Computed values

With HSEsol, we obtain for westerveldite (FeAs) (remark: not the ground state) a density of electronic states g(E) within roughly 0.2 eV on either side of the Fermi level of 0.353 states/eV per atom, a degree of spin polarisation around E$_{F}$ of -10.71 % and a maximum spin magnetic moment on a single atom of 2.223 Bohr magnetons. As measured, it has an ordered moment of 0.5 μB (MnP type, for Fe, double-helical spin order).
With GGA-PBEsol, we obtain for monoclinic Pt$_{3}$Si (C2/m, no. 12) a density of electronic states g(E) within roughly 0.2 eV on either side of the Fermi level of 0.216 states/eV per atom.
Calculations on monoclinic TiNiAl$_{6}$ (C2/m, no. 12) with r²SCAN yield a density of electronic states g(E) within roughly 0.2 eV on either side of the Fermi level of 0.377 states/eV per atom.
With HSE06, we obtain for the (100) surface of SrMgPtGa2 (Imm2) (4.4 Å film) (remark: doubtful) a density of electronic states g(E) within roughly 0.2 eV on either side of the Fermi level of 0.508 states/eV per atom.
Calculations on the 211 MAX phase Hf$_{2}$AlC(11$\bar{2}$0) surface (6.5 Å film) with GGA-PBEsol yield a density of electronic states g(E) within roughly 0.2 eV on either side of the Fermi level of 0.645 states/eV per atom.
With GGA-PBEsol, we obtain for the (10-10) surface of Au6GeBi2 (P-3m1) (10.1 Å film) a density of electronic states g(E) within roughly 0.2 eV on either side of the Fermi level of 0.355 states/eV per atom.
With HISS, we obtain for tetragonal CrPd$_{4}$ (I4/m, no. 87) (remark: not the ground state) a density of electronic states g(E) within roughly 0.2 eV on either side of the Fermi level of 0.461 states/eV per atom, a degree of spin polarisation around E$_{F}$ of 17.79 % and a maximum spin magnetic moment on a single atom of 3.651 Bohr magnetons.
With LDA, we obtain for the orthorhombic InGaAs$_{2}$(1 1 0) surface (Amm2, no. 38) (8.7 Å film) a density of electronic states g(E) within roughly 0.2 eV on either side of the Fermi level of 0.293 states/eV per atom.
With GGA-PBEsol, we obtain for the monoclinic BaAsF(0 1 0) surface (C2/m, no. 12) (8.9 Å film) (remark: doubtful: the cell may not be fully relaxed) a density of electronic states g(E) within roughly 0.2 eV on either side of the Fermi level of 0.211 states/eV per atom.
With GGA-PBEsol, we obtain for the (101) surface of CaLa2Pd2 (P4/mbm) (12.7 Å film) a density of electronic states g(E) within roughly 0.2 eV on either side of the Fermi level of 0.938 states/eV per atom.
Calculations on DyAu2Al2 (P4/nmm) with BLYP+U+SOC yield a density of electronic states g(E) within roughly 0.2 eV on either side of the Fermi level of 0.553 states/eV per atom, a maximum spin magnetic moment on a single atom of 4.912 Bohr magnetons and a max. abs. orbital moment on a single atom of 1.841 Bohr magnetons.
With rMS-RPBEl, we obtain for a (010) film of TaWMo2 (about 9 Å thick (on the ordered crystal's own axes), with Nb for the outermost Mo) a density of electronic states g(E) within roughly 0.2 eV on either side of the Fermi level of 0.713 states/eV per atom.
Calculations on the hexagonal Ca$_{3}$PdIn$_{3}$Sn$_{2}$(10$\bar{1}$0) surface (P$\bar{6}$2m, no. 189) (13.1 Å film) with BEEF-vdW (remark: doubtful) yield a density of electronic states g(E) within roughly 0.2 eV on either side of the Fermi level of 0.521 states/eV per atom.
Calculations on the (110) surface of IrCuO4 (I41md) (4.4 Å film) with HSE06 yield a density of electronic states g(E) within roughly 0.2 eV on either side of the Fermi level of 0.433 states/eV per atom.
With vdW-DF3-opt1, we obtain for a (11-20) slab of Mg-La-Au-Zn compound MgLaAu2Zn2 (P-3m1) (4.5 Å film) a density of electronic states g(E) within roughly 0.2 eV on either side of the Fermi level of 0.752 states/eV per atom.
Calculations on the tetragonal Pd$_{6}$ZnSi(1 0 0) surface (I4/mmm, no. 139) (4.0 Å film) with rev-vdW-DF2 (remark: doubtful) yield a density of electronic states g(E) within roughly 0.2 eV on either side of the Fermi level of 0.573 states/eV per atom.
With HSE06, we obtain for Y3NiGa3Si2 (P-62m) a density of electronic states g(E) within roughly 0.2 eV on either side of the Fermi level of 0.385 states/eV per atom.
Calculations on the tetragonal Y$_{2}$ScRh$_{3}$(1 1 0) surface (P4/mmm, no. 123) (9.3 Å film) with GGA-PBEsol yield a density of electronic states g(E) within roughly 0.2 eV on either side of the Fermi level of 0.656 states/eV per atom.
Calculations on the (010) surface of V5Ir (Cmmm) (12.5 Å film) with HSE06 yield a density of electronic states g(E) within roughly 0.2 eV on either side of the Fermi level of 0.689 states/eV per atom.
Calculations on tetragonal Y$_{4}$Ge$_{2}$N (I4/mmm, no. 139) with optB88-vdW yield a density of electronic states g(E) within roughly 0.2 eV on either side of the Fermi level of 0.743 states/eV per atom.
With r²SCAN, we obtain for a (0001) thin film of TiGe$_{2}$ (about 11 Å thick, with Hf for the outermost Ti) a density of electronic states g(E) within roughly 0.2 eV on either side of the Fermi level of 0.429 states/eV per atom.
With r²SCAN, we obtain for the orthorhombic La$_{5}$IrGa$_{2}$(0 1 0) surface (Pbam, no. 55) (12.1 Å film) a density of electronic states g(E) within roughly 0.2 eV on either side of the Fermi level of 1.006 states/eV per atom.
With HISS+SOC, we obtain for a (100) thin film of Ni$_{2}$InSn$_{2}$ (about 9 Å thick ({100} on the underlying tetragonal axes), with Bi for the outermost Sn) (remark: doubtful) a density of electronic states g(E) within roughly 0.2 eV on either side of the Fermi level of 0.371 states/eV per atom.
With GGA-PBEsol, we obtain for tetragonal BaYCo$_{4}$P$_{4}$ (P4/mmm, no. 123) a density of electronic states g(E) within roughly 0.2 eV on either side of the Fermi level of 0.745 states/eV per atom, an isotropic shear modulus μ (Hill approximation) of 74.07 GPa, an isotropic Young's modulus in the Voigt–Reuss–Hill (VRH) scheme of 184.9 GPa, a C11 of 248.9 GPa, a C12 of 65.86 GPa and a C13 of 82.52 GPa.
Calculations on MgHf4Zn (P4/mmm) with HSE06 yield a density of electronic states g(E) within roughly 0.2 eV on either side of the Fermi level of 0.575 states/eV per atom.
With LDA, we obtain for tetragonal LaTi$_{2}$Ga$_{4}$ (I4/mmm, no. 139) a density of electronic states g(E) within roughly 0.2 eV on either side of the Fermi level of 0.906 states/eV per atom.
With vdW-DF, we obtain for the monoclinic Ba$_{3}$Sr(1 0 0) surface (C2/m, no. 12) (12.2 Å film) a density of electronic states g(E) within roughly 0.2 eV on either side of the Fermi level of 1.090 states/eV per atom.
With HSE06+D3(BJ), we obtain for a two-dimensional (2D) nanosheet of monoclinic Ti$_{2}$STe$_{3}$ (Pm, no. 6) (2 layers) a density of electronic states g(E) within roughly 0.2 eV on either side of the Fermi level of 0.224 states/eV per atom.
Calculations on a (10$\bar{1}$0) thin film of Zr$_{3}$RhCo$_{2}$Ga$_{3}$ (about 12 Å thick (on the ordered crystal's own axes), with Fe for the outermost Co) with HSE06 yield a density of electronic states g(E) within roughly 0.2 eV on either side of the Fermi level of 0.603 states/eV per atom.
With GGA-PBEsol, we obtain for the monoclinic Ti$_{2}$IrO$_{5}$(0 0 1) surface (C2/m, no. 12) (9.7 Å film) a density of electronic states g(E) within roughly 0.2 eV on either side of the Fermi level of 0.465 states/eV per atom, a degree of spin polarisation around E$_{F}$ of 93.01 % and a maximum spin magnetic moment on a single atom of 0.484 Bohr magnetons.
Calculations on the tetragonal LaIr$_{2}$In$_{2}$(1 0 0) surface (I4/mmm, no. 139) (8.6 Å film) with r2SCAN+SOC yield a density of electronic states g(E) within roughly 0.2 eV on either side of the Fermi level of 0.592 states/eV per atom.
Calculations on the rhombohedral Ta$_{2}$Nb$_{5}$(0001) surface (R$\bar{3}$m, no. 166) (6.6 Å film) with LDA yield a density of electronic states g(E) within roughly 0.2 eV on either side of the Fermi level of 1.064 states/eV per atom.